First-principles data

## monoclinic ZrO2 (P21/c), Sc on Zr's site next to a vacancy of O, charge 0, spin 1/2, on the O site with 3 Zr at a mean 2.09 Å, about C1 symmetry, nucleus: Zr with 6 O at 2.04 to 2.26 Å, 3.45 Å from the atom with the most spin
HSE06 results
spin-up minus spin-down electron count in the atom's Voronoi cell: 0.233 electrons
s contribution to the site's PAW-sphere spin magnetisation: 0.018 electrons
net p-electron spin within the atom's projector augmented-wave sphere: 0.005 electrons
d-projected spin magnetization within the atom's PAW sphere: 0.098 electrons
f-orbital spin population in the atom's PAW sphere: 0.001 electrons

## wurtzite GaN (P63mc), Fe on Ga's site next to interstitial N, charge 0, spin 2, about Cs symmetry, nucleus: Ga with 4 N at 1.94 to 1.96 Å, 3.16 Å from the atom with the most spin, mean of 2 alike
r2SCAN on HSE06 geometries results
CQ(⁶⁹Ga): -4.50 MHz
spin-up minus spin-down electron count in the atom's Voronoi cell: 0.010 electrons

## ordered In0.25Al0.75P (P-43m), Sb incorporated on the In sublattice, an ordered alloy, with the pure elements as reservoirs
rev-vdW-DF2 with HSE06 band edges results
remark: not checked against measurements
formation energy (EF = Eg/2): 1.96 eV
equilibrium charge state for a mid-gap Fermi level: 1 e

## Ru (elemental ruthenium) (P63/mmc), Mo-F complex (substitutional Mo and off-center substitutional F on two Ru sites), 96-site supercell
RPBE on rescaled r2SCAN geometries results
remark: not checked against measurements; may include binding to the vacancy beside F; the interaction reaches far, so further shells and periodic images may matter; only an order of magnitude, with no vibrational entropy
log10 of the equilibrium association constant K = [XY]/([X][Y]) in dilute solution at 100 °C (pair and free-solute concentrations per host atom): 6.0
log10 of the equilibrium association constant K = [XY]/([X][Y]) in dilute solution at 400 °C (pair and free-solute concentrations per host atom): 3.5

## ordered Hf0.5Zr0.5O2 (Pc), Ga incorporated on the Hf sublattice adjacent to Sc incorporated on the Hf sublattice, polar orthorhombic phase, Hf and Zr in alternate (001) planes, charge -1, spin 1/2, about C1 symmetry, nucleus: Sc with 7 O at 2.05 to 2.41 Å, part of the defect, 2.41 Å from the atom with the most spin
DD-PBE0 on HSE06 geometries results
remark: transition-metal guests' couplings missed their lab check; this charge is never the stable one
Fermi contact hyperfine coupling of ⁴⁵Sc: -7.97 MHz
(A∥ − a_iso)/2 for the ⁴⁵Sc nucleus: 0.75 MHz

## α-In2Se3-type monolayer of Al2Se3 in its polar form, the polar form is taken with its fourfold metal below and sixfold above, in an applied vertical field D/ε0, positive upward, atoms held fixed, steps are vacuum above minus below, without the applied field's own drop
r2SCAN+rVV10 results
remark: not checked against measurements
potential step ΔV under a vertical field of 2 V/nm: -380.4 mV

## the reaction SiHOC(CH3)(CHC(CH3)(O))* → SiOC(CH3)(CHC(CH3)(O))* + H* on Pt(111)
harmonic transition-state theory on rev-vdW-DF2 results
remark: this method missed its lab check on barriers
log10 of the forward rate constant in s⁻¹ at 200 °C: 9.2
log10 of the forward rate constant in s⁻¹ at 300 °C: 9.9
log10 of the forward rate constant in s⁻¹ at 400 °C: 10.4
log10 of the reverse rate coefficient in s⁻¹ per surface site at 300 °C, for unit coverages of the reacting species: 9.2

## C-type scandium sesquioxide, H interstitial, net spin 0 μB at charge +1 and 1 μB at charge 0
DD-r2SCAN results
remark: one charge is never the lowest (negative U); such values missed their lab check
vertical photoionization energy for electron emission from charge state 0: 6.15 eV
photon energy of vertical emission on hole capture at charge 0, if radiative: 0.56 eV

## TiB2 (P6/mmm), (10-10) surface, AlB2-type structure, 15.7 Å slab, relaxed in the 1×1 cell, cut between atomic planes 0.87 Å apart, with B outermost on one side and Ti on the other, on the side cut with Ti outermost, for the B atom 1.62 Å below the outermost atom
r2SCAN results
remark: r2SCAN probably overstates the clean faces' magnetism
out-of-plane displacement Δz from the bulk site (positive outward): 0.01 Å
in-plane shift Δr∥ from the bulk lattice site: 0.00 Å
Bader charge: -0.84 e
nearest-neighbor B-B distance: 1.761 Å

## corundum (aluminum(III) oxide), Ga incorporated on the Al sublattice adjacent to N incorporated on the O sublattice, charge +3, C1 symmetry, local vibrational mode: the only one
r2SCAN results
remark: may lie within the host's longitudinal optical band
proportion of the vibrational mode's kinetic energy localised on the nitrogen of the defect: 0.56
mode kinetic energy fraction on O at 1.48 Å from the defect's N: 0.20
mode kinetic energy fraction on O at 1.51 Å from the defect's N: 0.10
tilt of the defect N atom's oscillation direction away from the c-axis: 16 degrees

## amorphous GaZnO_x (Ga/Zn = 2/1), metal atom (of those within 4 Å) whose 1s level changes most at interstitial H (charge +1)
LAK ΔSCF on r2SCAN geometries results
remark: not checked against measurements; a learned potential made the glass; without the cell's charged background, about 0.2 eV higher per unit of positive charge; some sites include a lasting rearrangement of the glass
lowest Zn 2p binding energy shift among 13 Zn sites with respect to the Zn average in the defect-free film: -0.31 eV
Zn 2p core-level shift (CLS) from the mean Zn 2p BE of the defect-free film, maximum across the 13 sites that are Zn: 0.84 eV

## amorphous InGaO_x (In/Ga = 2/1), O atom (neighbours Ga at 1.81 Å (which has 4 O), Ga at 1.96 Å (5 O), In at 2.08 Å (6 O)), defect-free, quenched sample 1, 1 eV broadening, energy scale calibrated to ZnO's measured peak
r2SCAN with half a core hole results
remark: not checked against measurements; a learned potential made the glass
X-ray absorption cross-section σ at O K-edge peak 1 of 2: 0.98 Mb
O K-edge absorption cross section at the 2nd of 2 peaks: 1.08 Mb